crystal & symmetry & case & theory & work function [eV] \\
\hline
orthorhombic Co5Si(102) surface & Pmmn & outermost layer Co5Si, subsurface Co5Si & r²SCAN & 4.96 \\